DFT results

Task: estimate the r2SCAN meta-GGA result for a neutral missing zirconium atom (VZr) in TaZr2C3 in P-3m1 (24-atom simulation cell).
Answer: mean outward shift of the defect site's first shell of neighbours 0.080 Å and largest shift of a host atom 0.088 Å

Task: estimate the DFT-LDA result for a neutral Sb vacancy (site 2 of 2) in In6PAs3Sb2 in Pmm2 (24-atom cell).
Answer: mean outward shift of the defect site's first shell of neighbours -0.321 Å and largest shift of a host atom 0.968 Å

Q: What does DFT (PBEsol) give for neutral antisite phosphorus on the arsenic sublattice (PAs) (site 1 of 5) in Ga6PAs5 in P3m1 (36-atom simulation cell)?
A: The mean outward shift of the defect site's first shell of neighbours is -0.068 Å and the largest shift of a host atom is 0.074 Å.

Task: estimate the r2SCAN meta-GGA result for a neutral N vacancy (next to 3 Ga and 1 In) in InGaN2 in R3m (28-atom cell).
Answer: mean outward shift of the defect site's first shell of neighbours 0.052 Å and largest shift of a host atom 0.337 Å

Q: What does DFT (PBE) give for a neutral P vacancy in KSbP2S7 in C2 (33-atom cell)?
A: The mean outward shift of the defect site's first shell of neighbours is -0.458 Å and the largest shift of a host atom is 2.503 Å.

Q: What does PBE+D3(BJ) give for a neutral Se-on-S antisite (site 4 of 6) in Hf3ZrS6Se2 in Cm (24-atom cell)?
A: The mean outward shift of the defect site's first shell of neighbours is 0.030 Å and the largest shift of a host atom is 0.043 Å.

Task: estimate the DFT-LDA result for a neutral C vacancy (next to 3 Nb and 3 Ti) in NbTi3C4 in R-3m (32-atom cell).
Answer: mean outward shift of the defect site's first shell of neighbours 0.063 Å and largest shift of a host atom 0.070 Å

Task: estimate the r2SCAN meta-GGA result for a neutral missing nitrogen atom (VN) (site 2 of 2) in beta-silicon nitride (28-atom simulation cell).
Answer: mean outward shift of the defect site's first shell of neighbours -0.078 Å and largest shift of a host atom 0.081 Å

Q: What does DFT (PBE) give for a neutral missing niobium atom (VNb) in 2H-NbLiS2 (32-atom simulation cell)?
A: The mean outward shift of the defect site's first shell of neighbours is 0.020 Å and the largest shift of a host atom is 0.114 Å.

Task: estimate the DFT (PBEsol) result for a neutral S vacancy (next to 1 Cd and 3 Hg) in Cd2HgZnS4 in P3m1 (32-atom cell).
Answer: mean outward shift of the defect site's first shell of neighbours -0.267 Å and largest shift of a host atom 0.565 Å

Task: estimate the DFT (PBEsol) result for neutral antisite silicon on the tin sublattice (SiSn) in SnSi5C6 in P3m1 (48-atom simulation cell).
Answer: mean outward shift of the defect site's first shell of neighbours -0.189 Å and largest shift of a host atom 0.233 Å

Q: What does DFT (PBEsol) give for neutral antisite silicon on the carbon sublattice (SiC) (site 2 of 6) in PbSi5C6 in P3m1 (36-atom simulation cell)?
A: The mean outward shift of the defect site's first shell of neighbours is 0.272 Å and the largest shift of a host atom is 0.287 Å.

Q: What does DFT (PBE) give for a neutral missing vanadium atom (Va_V) in TaVC2 in P4/mmm (32-atom simulation cell)?
A: The mean outward shift of the defect site's first shell of neighbours is 0.043 Å and the largest shift of a host atom is 0.128 Å.

Q: What does DFT (PBEsol) give for neutral antisite niobium on the cobalt sublattice (NbCo) in Co4NbTi in F-43m (24-atom simulation cell)?
A: The mean outward shift of the defect site's first shell of neighbours is 0.040 Å and the largest shift of a host atom is 0.119 Å.

Q: What does DFT (PBE) give for neutral antisite gallium on the arsenic sublattice (GaAs) in CuAu-I ordered In0.5Ga0.5As (+1.5% biaxial strain in the (001) plane, 32-atom supercell)?
A: The mean outward shift of the defect site's first shell of neighbours is -0.006 Å and the largest shift of a host atom is 0.145 Å.

Q: What does DFT (PBE) give for neutral antisite iron on the bismuth sublattice (FeBi) in rhombohedral bismuth ferrite in R3c (30-atom simulation cell)?
A: The mean outward shift of the defect site's first shell of neighbours is -0.234 Å and the largest shift of a host atom is 0.430 Å.

Task: estimate the PBE+D3(BJ) result for neutral antisite selenium on the platinum sublattice (SePt) (next to 3 S and 3 Se) in Pt2TiS2Se4 in P3m1 (36-atom simulation cell).
Answer: mean outward shift of the defect site's first shell of neighbours 0.124 Å and largest shift of a host atom 0.153 Å

Q: What does DFT (PBEsol) give for a neutral missing nitrogen atom (VN) in Nb2CN in Pmmn (32-atom simulation cell)?
A: The mean outward shift of the defect site's first shell of neighbours is -0.024 Å and the largest shift of a host atom is 0.066 Å.

Task: estimate the DFT (PBEsol) result for a neutral missing platinum atom (VPt) in Al3Pt2 in P-3m1 (30-atom simulation cell).
Answer: mean outward shift of the defect site's first shell of neighbours -0.018 Å and largest shift of a host atom 0.091 Å

Task: estimate the r2SCAN meta-GGA result for neutral antisite bismuth on the antimony sublattice (BiSb) in BiLa4Sb3 in Pm-3m (32-atom simulation cell).
Answer: mean outward shift of the defect site's first shell of neighbours 0.024 Å and largest shift of a host atom 0.024 Å

Q: What does DFT (PBEsol) give for a neutral Au vacancy (6-fold site) in SrAu5 in P6/mmm (36-atom cell)?
A: The mean outward shift of the defect site's first shell of neighbours is -0.064 Å and the largest shift of a host atom is 0.160 Å.

Task: estimate the DFT (PBE) result for a neutral missing magnesium atom (VMg) (site 2 of 3) in ZnMg5O6 in C2/m (36-atom simulation cell).
Answer: mean outward shift of the defect site's first shell of neighbours 0.141 Å and largest shift of a host atom 0.183 Å

Q: What does DFT (PBEsol) give for a neutral missing silicon atom (VSi) in SnSi2Ge3 in I-4m2 (+1% biaxial strain in the (001) plane, 54-atom supercell)?
A: The mean outward shift of the defect site's first shell of neighbours is -0.296 Å and the largest shift of a host atom is 0.470 Å.

Task: estimate the DFT (PBEsol) result for a neutral Ge vacancy (site 3 of 5) in Sn2Ge5Si5 in Pm (24-atom cell).
Answer: mean outward shift of the defect site's first shell of neighbours -0.273 Å and largest shift of a host atom 0.315 Å